DFT results

| Formula | Space group | Case | Theory | Result |
|---|---|---|---|---|
| TiTaAl6 | Cmmm | - | PBEsol | longest center-to-vertex distance in the Ti coordination polyhedron 2.864 Å |
| Hf2 O8 Ti1 Zr1 | C222, No. 21 | (001) plane strained biaxially by +1% | PBEsol | longest center-to-vertex distance in the Ti coordination polyhedron 2.041 Å; (001) out-of-plane strain -1.224 % |
| C1 Hf1 Si1 Ti1 | Pmn21, No. 31 | (001) plane strained biaxially by +1.2% | PBEsol | longest center-to-vertex distance in the Ti coordination polyhedron 2.672 Å; (001) out-of-plane strain -0.136 % |
| K1 La1 O6 Ti2 | Pmm2, No. 25 | - | PBE | longest center-to-vertex distance in the Ti coordination polyhedron 2.166 Å |